formula	space group	system	experimental value	theory	remark	result
PtSbAs (110) surface	No. 14	8.8 Å film	-	DFT-r2SCAN	-	γ_surf 1.23 J/m²
Nb2W8Mo	C2/m	(001) surface, 20.5 Å film	-	PET-MAD-S 1.6 (machine-learned potential)	-	γ_surf 3.58 J/m²
CdI₂	-	silver substituting for cadmium in a sheet, 1 in 16	-	HISS	-	IP 6.85 eV
Ni₂Se₃ (101̄1) surface	No. 167	7.5 Å film	-	DFT-r2SCAN	-	density of states within about 0.2 eV of the Fermi energy 0.672 states/eV per atom
PtAl₄Ge (101) surface	No. 123	3.4 Å film	-	DFT (LDA)	-	theoretical energy band gap 0.00 eV
YBiV₂O₈ (100) surface	No. 119	10.8 Å film	-	DFT (LDA)	-	IP 7.53 eV
Zr₅C₄N	No. 71	neutral nitrogen on the carbon site (site 1 of 2), 30-atom cell	-	r2SCAN+SOC	-	density of states within about 0.4 eV of the Fermi energy 0.166 states/eV per atom
MoAl₅	No. 15	yttrium substituting for molybdenum, 1 in 6	-	PET-OMAD-S (machine-learned potential)	-	ΔE_sub 1.47 eV
Y₂ZnSn (001) surface	No. 11	7.9 Å film	-	DFT-HSE06	-	work function φ 2.66 eV
HfAuAg	P4/nmm	-	-	DFT-HSE06	-	density of states within about 0.2 eV of the Fermi energy 0.417 states/eV per atom
TlCuBiCl₆ (100) surface	No. 5	13.8 Å film	-	DFT-r2SCAN	-	magnetic moment per atom 0.11 μB/atom
ordered Cd₀.₈Hg₀.₂Se (100) surface	No. 119	6.5 Å film	-	DFT-HSE06	-	theoretical direct band gap 2.008 eV
V₃W₃Mo₂ (100) surface	No. 71	7.7 Å film	-	DFT-PBEsol	-	work function φ 4.13 eV
Ru₂Al₃	No. 139	tantalum substituting for ruthenium, 1 in 10	-	optB86b-vdW	doubtful: it includes the strain energy of another functional's geometry	ΔE_sub 1.79 eV
ordered GaSb₀.₅As₀.₅	No. 8	-	GaSb0.5As0.5 (alloy, F-43m): band gap = 0.81 eV	DFT-HSE06	-	theoretical energy band gap 0.47 eV
CaPdAuGa2	P4/nmm	(100) surface, 6.3 Å film	-	DFT-PBEsol	-	work function φ 3.82 eV
Ta4Mo4S2Se13I	Cm	-	-	rVV10	-	density of states within about 0.4 eV of the Fermi energy 0.473 states/eV per atom
Fe₅CoNi₄ (110) surface	No. 123	5.2 Å film	-	DFT-PBEsol	-	γ_surf 2.78 J/m²
Cu2ZnSnS4	I-4	Rh substituting for Zn, 1 in 4	-	DFT-PBEsol	doubtful	net μ_spin per cell 0.107 Bohr magnetons; maximum local spin moment 0.045 Bohr magnetons
Pt3Ni4	R-3m	(11-20) surface, 6.6 Å film	-	MEAM (force field)	-	γ_surf 1.86 J/m²
LaScRhSi₂	No. 119	-	-	r2SCAN+SOC	-	theoretical energy band gap 0.00 eV
BaCaO2	P4/mmm	-	-	DFT (LDA)	-	Debye temperature from elastic wave velocities 411.1 K
Sc₂S₃	-	bismuth substituting for sulfur (3-fold site) in a sheet, 1 in 21	-	TPSS	-	net μ_spin per cell 1 Bohr magnetons; maximum local spin moment 0.460 Bohr magnetons
Mg3Hf2	R-3m	neutral Mg vacancy (next to 12 Mg), 35-atom cell, Mg-rich	-	DFT-r2SCAN	-	E_form 0.84 eV
AcPtI	-	bromine substituting for iodine in a sheet, 12.5% Br	-	DFT-HSE06	-	electron affinity (EA) 4.00 eV
Hf₂TiN (010) surface	No. 71	6.1 Å film	-	DFT-r2SCAN	-	density of states within about 0.2 eV of the Fermi energy 0.697 states/eV per atom
Al₂BiSbO₈ (100) surface	No. 65	9.6 Å film	-	DFT (LDA)	-	work function φ 7.17 eV
Y₈CoAgAu	No. 8	-	-	PET-OMat-S (machine-learned potential)	-	vt (polycrystal) 1.770 km/s; Debye temperature from elastic wave velocities 198.0 K
Pt₂NiAl₃	No. 160	neutral aluminum interstitial, 24-atom cell, from the pure elements	-	AM05	doubtful: it includes the strain energy of another functional's geometry	E_form -2.84 eV
Ag₄Zn₂Ga₅ (001) surface	No. 12	18.9 Å film	-	DFT-r2SCAN	-	average distance from each atom to its closest neighbor 2.696 Å; distance between the top and bottom atomic planes of the slab 18.00 Å; minimum interatomic distance 2.612 Å
YMn₃Ga₄O₁₂	No. 204	-	-	DFT-HSE06	not the ground state	compression modulus 221 GPa
ScWN₃ (010) surface	No. 11	3.5 Å film	-	DFT-PBEsol	-	electron affinity (EA) 3.08 eV